DFT results

SiO2 on the polar faces of 4H-SiC, C atom (bonded to 4 Si at 1.87 to 1.88 Å; 3.2 Å from the defect's centre; 3.8 Å into the 4H-SiC from the interface at the Si face (0001) of 4H-SiC) at a C vacancy (charge 0; 6.4 Å into the 4H-SiC from the interface at the Si face (0001) of 4H-SiC) in a stack by r2SCAN ΔSCF on HSE06 geometries (remark: atoms' shifts narrowly missed their lab check; one small model of the interface) → C 1s XPS peak shift toward higher binding energy relative to the mean line inside defect-free 4H-SiC -0.11 eV
bare Mo(110), C atom (bonded to 2 H, N and C; one of 2 alike) of intact adsorbed HNEt2, coverage 0.89 per nm² by PBEsol ΔSCF on r2SCAN+rVV10 geometries (remark: not checked against measurements) → core-level C 1s binding-energy shift (relative to C bonded to 2 H, N and C in gaseous HNEt2, after adding the adsorbate-free surface's work function) -0.61 eV
Si3N4(0001) (β phase, NH2: 6.0 nm⁻², NH: 6.0 nm⁻²), C atom (in a molecule with no bond to the surface; bonded to 3 H and C; one of 3 alike) of intact adsorbed (3-aminopropyl)triethoxysilane, surface coverage 0.67 nm⁻² by PBEsol ΔSCF on r2SCAN+rVV10 geometries (remark: not checked against measurements) → core-level C 1s binding-energy shift (relative to C bonded to 3 H and C in gaseous APTES) -0.88 eV
monoclinic ZrO2(-111) hydroxylated to 4.5 bridged OH groups/nm², C atom (bonded to 2 O and C) of intact adsorbed EtCOOH, surface coverage 0.75 nm⁻² by PBEsol ΔSCF on r2SCAN+rVV10 geometries (remark: not checked against measurements; at best metastable, as a reacted form is lower; a bond of the surface opens; less sure, as electrons probably drifted into a level that the hole pulls down) → C 1s chemical shift relative to C bonded to 2 O and C in gas-phase EtCOOH -1.45 eV
4H-SiC, point defect Co_i, 4H polytype, charge -1, atom: C with 4 Si at 1.87 to 1.89 Å, 4.8 Å from the defect by r2SCAN ΔSCF (remark: such values missed their lab check) → C 1s BE shift referenced to the same crystallographic site in the pristine host -0.38 eV, ΔE_B(C 1s) relative to the perfect-crystal C site average -0.35 eV, initial-state C 1s binding-energy shift with respect to the corresponding site in the pristine crystal -0.38 eV, final-state contribution to the C 1s core-level shift relative to the same site in the perfect crystal 0.00 eV
Si0.5Ge0.5(100)-(2×1), with one H on each dimer atom, C atom (in C2H2; bonded to H and C, and to Ge of the surface) of reacted C2H2 (inserted into a surface Ge-Si bond), coverage 0.82 per nm² by HSE06 ΔSCF on r2SCAN+rVV10 geometries (remark: not checked against measurements; one random arrangement of the alloy; other products may be lower; less sure, as electrons probably drifted into a level that the hole pulls down) → chemical shift ΔE_b of the C 1s photoelectron line, referred to C attached to H and a second C in gas-phase C2H2 -2.85 eV
clean Cu(111), C atom (in a molecule with no bond to the surface; bonded to 2 H, C and Si) of intact adsorbed Si(nPr)Cl3, surface coverage 1.14 nm⁻² by PBEsol ΔSCF on r2SCAN+rVV10 geometries (remark: not checked against measurements; at best metastable, as a reacted form is lower) → core-level C 1s binding-energy shift (relative to C bonded to 2 H, C and Si in gaseous Si(nPr)Cl3, after adding the adsorbate-free surface's work function) -1.24 eV
Ir(111), with a quarter layer of O in fcc hollows (2×2), C atom (bonded to 3 H and Si; C-Si 1.86 Å; one of 5 alike) of intact adsorbed SiMe3(NHSiMe3), coverage 0.98 per nm² by r2SCAN ΔSCF on r2SCAN+rVV10 geometries (remark: not checked against measurements) → core-level C 1s binding-energy shift (relative to C bonded to 3 H and Si in gaseous SiMe3(NHSiMe3), after adding the adsorbate-free surface's work function) -0.39 eV
hydroxylated (111) surface of bixbyite-type In2O3 with a bridging OH coverage of 3.4 nm⁻², C atom (in C5H7O2; bonded to 3 H and C; one of 2 alike) of reacted acetylacetone (enol) (split into C5H7O2 (on In) and H (on O)), surface coverage 0.56 nm⁻² by HSE06 ΔSCF on r2SCAN+rVV10 geometries (remark: not checked against measurements; other products may be lower) → C 1s binding energy shift referenced to gas-phase 2,4-pentanedione (C bonded to 3 H and C), mean over 2 such atoms -1.64 eV
SiO2(101) (α-cristobalite, OSiMe3: 2.4 nm⁻², OH: 2.4 nm⁻²), C atom (in a molecule with no bond to the surface; bonded to 3 H and N; C-N 1.45 Å; one of 7 alike) of intact adsorbed Sn(NMe2)4, surface coverage 0.61 nm⁻² by HSE06 ΔSCF on r2SCAN+rVV10 geometries (remark: not checked against measurements; one of several forms of this termination; at best metastable, as a reacted form is lower) → C 1s core-level shift (CLS) referenced to C with 3 H and one N as bonded neighbors in the isolated Sn(NMe2)4 molecule -0.50 eV
bare (100)-oriented silicon surface with asymmetric dimers in a primitive (2×2) pattern, C atom (bonded to 2 H, N and C) of intact adsorbed EtNH2, surface coverage 0.85 nm⁻² by r2SCAN ΔSCF on r2SCAN+rVV10 geometries (remark: not checked against measurements) → core-level C 1s binding-energy shift (relative to C bonded to 2 H, N and C in gaseous EtNH2) 0.18 eV, initial-state part of the C 1s shift (relative to C bonded to 2 H, N and C in gaseous EtNH2) 2.24 eV, final-state (screening) part of the C 1s shift (relative to C bonded to 2 H, N and C in gaseous EtNH2) -2.06 eV
hydroxylated alpha-phase Al2O3 (0001) with 15.3 × 10¹⁴ bridging OH groups per cm², C atom (in a molecule with no bond to the surface; bonded to 2 N) of intact adsorbed 1,3-dimethylimidazol-2-ylidene, surface coverage 0.73 nm⁻² by PBEsol ΔSCF on r2SCAN+rVV10 geometries (remark: not checked against measurements) → C 1s binding energy shift with respect to the C atom bonded to 2 N in IMe vapour -0.25 eV
Ru(0001), with a quarter layer of O in hcp hollows (2×2), C atom (bonded to 3 C and N; one of 2 alike) of intact adsorbed Mo(NtBu)2(NMe2)2, coverage 0.57 per nm² by r2SCAN ΔSCF on r2SCAN+rVV10 geometries (remark: not checked against measurements) → core-level C 1s binding-energy shift (relative to C bonded to N and 3 C in gaseous Mo(NtBu)2(NMe2)2, after adding the adsorbate-free surface's work function) -0.07 eV, initial-state part of the C 1s shift (relative to C bonded to N and 3 C in gaseous Mo(NtBu)2(NMe2)2, after adding the adsorbate-free surface's work function) 1.74 eV, final-state (screening) part of the C 1s shift (relative to C bonded to N and 3 C in gaseous Mo(NtBu)2(NMe2)2, after adding the adsorbate-free surface's work function) -1.81 eV
(0001) face of wurtzite-structure ZnO after hydroxylation, carrying 5.6 OH bridges per nm², C atom (in C4H10Al; bonded to 3 H and C; 1.5 Å above the adsorbate-free surface's top heavy atom) of reacted AlEt3 (split into C4H10Al (on O) and C2H5 (on Zn)), surface coverage 0.92 nm⁻² by PBEsol ΔSCF on r2SCAN+rVV10 geometries (remark: not checked against measurements; the slab has an unscreened polarization field; other products may be lower) → C 1s CLS (zero at C attached to 3 H and C in gas-phase AlEt3) -2.25 eV
amorphous InGaZnO4 with 6.9 OH per nm², C atom (in C6H18HfN3; bonded to 3 H and N; C-N 1.45 Å; one of 5 alike) of the adsorbed product of the step O-H* + Hf(NMe2)4 → O-Hf(NMe2)3* + HNMe2, coverage 0.86 per nm² by r2SCAN ΔSCF on r2SCAN+rVV10 geometries (remark: not checked against measurements; one small patch, and a learned potential made the glass; the surface is metastable, as it has a lower form; the product may have lower forms) → core-level shift of C 1s, referenced to C bonded to 3 H and N in isolated Hf(NMe2)4, mean of 8 such atoms -0.93 eV, initial-state effect on the C 1s CLBE shift, referenced to C bonded to 3 H and N in Hf(NMe2)4 vapor, mean over 8 such atoms 0.22 eV, relaxation part of the C 1s core-level binding-energy shift relative to C with 3 H and N neighbors in isolated gas-phase tetrakis(dimethylamino)hafnium, averaged over 8 such atoms -1.15 eV
clean NiSi(010) (Pnma setting, b the shortest axis), C atom (bonded to 3 F, and to Si of the surface) of intact adsorbed CF3, surface coverage 0.89 nm⁻² by PBEsol ΔSCF on r2SCAN+rVV10 geometries (remark: not checked against measurements; the thin slab distorts; the surface is metastable, as it has a lower form; at best metastable, as a reacted form is lower) → E_B(C 1s) + Φ(adsorbate-free surface) − E_B(C 1s of C bonded to 4 H in gas-phase CH4) 3.99 eV